Computed values

| Crystal | Symmetry | Case | Theory | Remark | Overall reaction energy per atom removed [eV] |
|---|---|---|---|---|---|
| ScF3(100) (6-fold coordinated site) | - | reaction Sc* + 3 F* + Si(CH3)3(OCH3)(g) → Sc vacancy + ScF2(OCH3)(g) + SiF(CH3)3(g) at a top Sc atom (originally bonded to 6 F), in-plane supercell area: 1.62 nm2 | HSE06-D3(BJ)//r2SCAN+rVV10 | r2SCAN+rVV10 missed its lab check on which materials etch; includes a rearrangement of the surface; the vacancy's form may be peculiar to r2SCAN+rVV10 | 5.02 |
| ZrF4 (bulk) | C2/c | etch reaction ZrF4(s) + 2 NMe3(g) → ZrF4(NMe3)2(g) | RPBE//r2SCAN+rVV10 | only r2SCAN+rVV10 has a lab check's verdict | -0.43 |
| (10-14) surface of MnCl2 | - | reaction Mn* + 2 Cl* + HNMe2(g) → Mn vacancy + MnCl(NMe2)(g) + HCl(g) at a top Mn atom (originally bonded to 5 Cl), in-plane supercell area: 1.58 nm2 | rev-vdW-DF2//r2SCAN+rVV10 | r2SCAN+rVV10 missed its lab check on which materials etch | 3.44 |
| bulk ZrF4 | C2/c | etch reaction ZrF4(s) + 3 HNMe2(g) → ZrF(NMe2)3(g) + 3 HF(g) | HSE06-D3(BJ)//r2SCAN+rVV10 | only r2SCAN+rVV10 has a lab check's verdict | 5.64 |
| (110) surface of NiF2 | - | reaction Ni* + 2 F* + 2 SiI4(g) → Ni vacancy + NiI2(g) + 2 SiFI3(g) at a top Ni atom (originally bonded to 5 F), in-plane supercell area: 1.20 nm2 | HSE06-D3(BJ)//r2SCAN+rVV10 | r2SCAN+rVV10 missed its lab check on which materials etch | 2.72 |
| (-111) surface of HfF4 | - | reaction Hf* + 4 F* + Si(CH3)3(OCH3)(g) → Hf vacancy + HfF3(OCH3)(g) + SiF(CH3)3(g) at a top Hf atom (originally bonded to 6 F), in-plane supercell area: 1.78 nm2 | ωB97M-V//r2SCAN+rVV10 | r2SCAN+rVV10 missed its lab check on which materials etch | 2.77 |
| PbF2 (bulk) | Fm-3m | etch reaction PbF2(s) + CO(g) → PbF2(CO)(g) | rev-vdW-DF2//r2SCAN+rVV10 | only r2SCAN+rVV10 has a lab check's verdict | 2.10 |
| (10-10) surface of LaCl3 | - | reaction La* + 3 Cl* + 3 CH3OH(g) → La vacancy + La(OCH3)3(g) + 3 HCl(g) at a top La atom (originally bonded to 8 Cl), in-plane supercell area: 1.96 nm2 | r2SCAN+rVV10 | this method missed its lab check on which materials etch | 6.76 |
| (01-12) GaF3 at the fivefold site | - | reaction Ga* + 3 F* + 2 Hacnac(g) → Ga vacancy + GaF(acnac)2(g) + 2 HF(g) (acnac = 4-iminopent-2-en-2-olate) at a top Ga atom (originally bonded to 5 F), in-plane supercell area: 2.01 nm2 | ωB97M-V//r2SCAN+rVV10 | r2SCAN+rVV10 missed its lab check on which materials etch | 3.33 |
| bulk iron | Im-3m | etch reaction Fe(s) + 2 HCl(g) + TMEDA(g) → FeCl2(TMEDA)(g) + H2(g) (TMEDA = tetramethylethylenediamine) | r2SCAN+rVV10 | - | -1.69 |
| ZrO2(-111) (monoclinic, fluorinated surface, 18.0 F/nm²) | - | reaction Zr* + 4 F* + 3 Hdmae(g) → Zr vacancy + ZrF(dmae)3(g) + 3 HF(g) (dmae = 2-dimethylaminoethoxide) at a top Zr atom (originally bonded to 6 F; already out on the surface, 6.4 Å from its lattice site), on a reconstructed surface, cell area 1.33 nm² | ωB97M-V//r2SCAN+rVV10 | r2SCAN+rVV10 missed its lab check on which materials etch; the surface has many rebuilt forms, and lower ones may exist; the surface is metastable, as it has a lower form | 2.46 |
| (111) surface of SrF2 | - | reaction Sr* + 2 F* + Hdmae(g) → Sr vacancy + SrF(dmae)(g) + HF(g) (dmae = 2-dimethylaminoethoxide) at a top Sr atom (originally bonded to 7 F), in-plane supercell area: 1.29 nm2 | r2SCAN+rVV10 | this method missed its lab check on which materials etch | 7.06 |
| Y2O3 (bulk) | Ia-3 | etch reaction 1/2 Y2O3(s) + 3 HCl(g) + 2 NH3(g) → YCl3(NH3)2(g) + 1.5 H2O(g) | HSE06-D3(BJ)//r2SCAN+rVV10 | only r2SCAN+rVV10 has a lab check's verdict | -1.50 |
| (110) surface of CuCl | - | reaction Cu* + Cl* + 2 CO(g) → Cu vacancy + CuCl(CO)2(g) at a top Cu atom (originally bonded to 3 Cl), in-plane supercell area: 1.60 nm2 | ωB97M-V//r2SCAN+rVV10 | not checked against measurements; the whole slab distorted, so it may not be the real surface | 0.93 |
| CoCl2(10-14) slab with one more CoCl2 unit | - | reaction Co* + 2 Cl* + 2 H2(g) → CoH2(g) + 2 HCl(g) at the added Co atom (originally bonded to 4 Cl), in-plane supercell area: 1.49 nm2 | r2SCAN+rVV10 | this method missed its lab check on which materials etch | 4.78 |
| (01-12) FeF3 at the fivefold site | - | reaction Fe* + 3 F* + 2 SiCl4(g) → Fe vacancy + FeFCl2(g) + 2 SiFCl3(g) at a top Fe atom (originally bonded to 5 F), in-plane supercell area: 1.33 nm2 | RPBE//r2SCAN+rVV10 | r2SCAN+rVV10 missed its lab check on which materials etch | 0.97 |
| clean CoO(100) | - | reaction Co* + 2 CF3COOH(g) → Co vacancy holding 2 H + Co(CF3COO)2(g) at a top Co atom (originally bonded to 5 O), in-plane supercell area: 1.42 nm2 | rev-vdW-DF2//r2SCAN+rVV10 | r2SCAN+rVV10 missed its lab check on which materials etch; a structure isn't fully relaxed; its electronic state is in doubt | 0.02 |
| fluorine-terminated bixbyite-type In2O3(111) with a F surface density of 3.4 nm⁻² | - | reaction In* + 3 F* + 2 CH3COOH(g) → In vacancy + InF(CH3COO)2(g) + 2 HF(g) at a top In atom (originally bonded to 3 O and 3 F), in-plane supercell area: 1.78 nm2 | HSE06-D3(BJ)//r2SCAN+rVV10 | r2SCAN+rVV10 missed its lab check on which materials etch | 5.04 |
| clean CaO(100) | - | reaction Ca* + 2 HCl(g) + NH3(g) → Ca vacancy holding 2 H + CaCl2(NH3)(g) at a top Ca atom (originally bonded to 5 O), in-plane supercell area: 1.37 nm2 | rev-vdW-DF2//r2SCAN+rVV10 | not checked against measurements | -0.79 |
| AlF3 (bulk) | R-3c | etch reaction AlF3(s) + 3 CF3COOH(g) → Al(CF3COO)3(g) + 3 HF(g) | rev-vdW-DF2//r2SCAN+rVV10 | only r2SCAN+rVV10 has a lab check's verdict | 2.95 |
| (111) surface of CdF2 | - | reaction Cd* + 2 F* + CH3OH(g) → Cd vacancy + CdF(OCH3)(g) + HF(g) at a top Cd atom (originally bonded to 7 F), in-plane supercell area: 1.50 nm2 | RPBE//r2SCAN+rVV10 | r2SCAN+rVV10 missed its lab check on which materials etch | 2.83 |
| (001) surface of CuCl2 | - | reaction Cu* + 2 Cl* + NH3(g) → Cu vacancy + CuCl(NH2)(g) + HCl(g) at a top Cu atom (originally bonded to 4 Cl), in-plane supercell area: 1.67 nm2 | rev-vdW-DF2//r2SCAN+rVV10 | r2SCAN+rVV10 missed its lab check on which materials etch; a lower magnetic state may exist; its electronic state is in doubt | 3.22 |
| bulk InF3 | R-3c | etch reaction InF3(s) + 3 H2O(g) → In(OH)3(g) + 3 HF(g) | ωB97M-V//r2SCAN+rVV10 | only r2SCAN+rVV10 has a lab check's verdict | 4.36 |
| chlorinated m-HfO2(-111), Cl areal density 9.2 × 10¹⁴ cm⁻² | - | reaction Hf* + 4 Cl* + 3 CF3COOH(g) → Hf vacancy + HfCl(CF3COO)3(g) + 3 HCl(g) at a top Hf atom (originally bonded to 4 O and 3 Cl), in-plane supercell area: 1.31 nm2 | rev-vdW-DF2//r2SCAN+rVV10 | r2SCAN+rVV10 missed its lab check on which materials etch; includes the strain of a crowded layer; may include a rearrangement of the surface | 0.87 |